Calculated properties

compound, system, theory, remark, result
splitting of CH3CH* into co-products CH3* and CH* on the (10-15) face of ruthenium, -, RPBE//rev-vdW-DF2, not checked against measurements, reaction energy (each species adsorbed separately) -0.45 eV
reaction Ti(CH3CH(CH3)O)* → Ti(CH3C(CH3)O)* + H* on Al-terminated Al3Ti(110), -, RPBE//rev-vdW-DF2, this method puts whole depositions too far uphill, reaction energy (each species adsorbed separately) 1.16 eV
the reaction Ti(CH3CH(CH3)O)4(NH)* → Ti(CH3CH(CH3)O)4* + NH* on N/Ti-terminated TiN(100), -, optB88-vdW//rev-vdW-DF2, this method puts whole depositions too far uphill, reaction energy (each species adsorbed separately) 0.56 eV
bare W(110), "reaction AlMe3 → AlMe2* + Me* (AlMe3 = trimethylaluminium) at a full inhibitor layer of butanethiol (bound by BuSH → C4H9* + S* + ½ H2; 2.7 per nm²), 1.48 nm² cell", optB88-vdW//r²SCAN+rVV10, "not checked against measurements; the inhibitors move aside, over an unknown barrier", reaction energy (from the separated reactants to the adsorbed products) -0.93 eV
Si40O40N18C10H14 model of amorphous SiOCN with 11 at.% hydrogen, "reaction Si-N + HCl → Si-Cl + H-N of one molecule with one Si-N bond, cleavage of one 1.69 Å bond selected for a low-lying TS, attacked Si coordinated to 2 O and 2 N, departing N to 1 H and 2 Si at 117° and 135° relative to the cleaved bond", rev-vdW-DF2 on r²SCAN+rVV10 geometries, the same calculation in r2SCAN+rVV10 missed its lab check on reaction energies; the glass is a bond-switching model; the attacked bond doesn't fully break, "reaction energy (from the free gas and the empty glass, negative if favourable) -0.38 eV"
Co–ligand bond scission in Co(CH3C(O)CHC(CH2)O)* forming Co* and CH3C(O)CHC(CH2)O* on CoSi2(111) with Si termination, -, optB88-vdW//rev-vdW-DF2, this method puts whole depositions too far uphill, reaction energy (each species adsorbed separately) -0.31 eV
reaction RuCp2* → Ru(Cp)* + (Cp)* on Ru/Si-terminated CsCl-type RuSi(110), -, r²SCAN+rVV10//rev-vdW-DF2, this method puts whole depositions too far uphill, reaction energy (each species adsorbed separately) -0.93 eV
reaction Mo(CH2CHCH2)Cp(CO)2* + O* → MoCp(CO)2* + CH2CH(CH2)O* on Mo(110), -, rev-vdW-DF2, this method puts whole depositions too far uphill, reaction energy (each species adsorbed separately) 0.59 eV
a-SiO2 (4.1 OH/nm²), "reaction AlMe3 → AlC2H6* + CH3* (AlMe3 = trimethylaluminium), 1.45 nm² surface unit cell", HSE06-D3(BJ)//r²SCAN+rVV10, not checked against measurements; one patch of a glass that a learned potential made; the slab has a lower form, reaction energy (from the separated reactants to the adsorbed products) -2.66 eV
"β-Si3N4(0001) (NH2: 6.0/nm², NH: 6.0/nm²)", "reaction N-SiH2I* + NH2 → N-SiH2(NH2)* + I (ligand's substitution by a radical; following N-H* + SiH2I2 → N-SiH2I* + HI; the grafted Si is bonded to one NH of the surface), 1.50 nm² surface cell", HSE06-D3(BJ)//r²SCAN+rVV10 with a CCSD(T) cluster correction, not checked against measurements; its electronic state is in doubt, "reaction energy (from the separated reactants to the adsorbed products, before desorption) -1.28 eV; desorption energy of the gaseous product 0.27 eV"
SiClI3* dissociation to SiClI2* + I* on Ni-terminated δ-Ni2Si(100) (cell axes ordered b < a < c), -, RPBE//rev-vdW-DF2, not checked against measurements; a bond is so stretched that an adsorbate may be little more than its pieces, reaction energy (each species adsorbed separately) -1.89 eV
"AlN(0001), with NH2 on three in four of the top Al atoms and NH3 on the rest", "reaction N-H* + Ru(EtCp)2 → N-Ru(EtCp)* + EtCpH (Ru(EtCp)2 = bis(ethylcyclopentadienyl)ruthenium), 1.00 nm² cell", rev-vdW-DF2//r²SCAN+rVV10, not checked against measurements; the polar slab has an unscreened field, reaction energy (from the separated reactants to the separated products) 1.05 eV
the reaction HN(CH3)2* → N(CH3)2* + H* on Si-terminated hexagonal MoSi2(10-11), -, optB88-vdW//rev-vdW-DF2, not checked against measurements, reaction energy (each species adsorbed separately) -0.25 eV
a-Al2O3 (7.2 OH/nm²), "reaction [C6H4N3]* + MoO2Cl2 → Cl* + [C6H4N3]MoO2Cl at a full inhibitor layer of benzotriazole (bound by benzotriazole + OH* → C6H4N3* + H2O; 3.6 per nm²), 1.11 nm² surface unit cell", HSE06-D3(BJ)//r²SCAN+rVV10, not checked against measurements; one patch of a glass that a learned potential made; the slab has a lower form, reaction energy (from the separated reactants to the adsorbed products) -0.30 eV; reaction energy (from the separated reactants to the separated products) 0.84 eV
dissociation of adsorbed Al(N(CH3)2)F into Al(N(CH3)2)* and F* on Al-terminated γ-TiAl(110), -, RPBE//rev-vdW-DF2, this method puts whole depositions too far uphill, reaction energy (each species adsorbed separately) 0.88 eV
CF3C(O)O(ads) → CF2C(O)O(ads) + F(ads) on the Cu(111) surface, -, optB88-vdW//rev-vdW-DF2, not checked against measurements, reaction energy (each species adsorbed separately) 0.74 eV